DFT results

| Compound | Case | Functional | Remark | Result |
|---|---|---|---|---|
| gaseous SiH2(OMe)2 | name: dimethoxysilane | B2GP-PLYP-D3(BJ)//ωB97X-D3(BJ) | not checked against measurements | vertical ionization energy 10.65 eV; adiabatic ionization energy 10.01 eV |
| gaseous Mg(OMe) | name: methoxomagnesium | B2GP-PLYP-D3(BJ)//ωB97X-D3(BJ) | not checked against measurements | vertical ionization energy 7.46 eV; adiabatic ionization energy 7.38 eV; vertical electron affinity 1.00 eV; adiabatic electron affinity 1.10 eV; anion vertical detachment energy 1.14 eV |
| gaseous Zr(SH)4 | name: tetrakis(sulfanyl)zirconium | CCSD(T)//ωB97X-D3(BJ) | not checked against measurements | vertical ionization energy 9.89 eV; adiabatic ionization energy 9.17 eV; vertical electron affinity 1.01 eV; adiabatic electron affinity 1.60 eV; anion vertical detachment energy 1.88 eV |
| gaseous SiH3(OSiMe3) | name: (trimethylsiloxy)silane | r²SCAN-D4//ωB97X-D3(BJ) | not checked against measurements | vertical ionization energy 9.61 eV; adiabatic ionization energy 9.06 eV |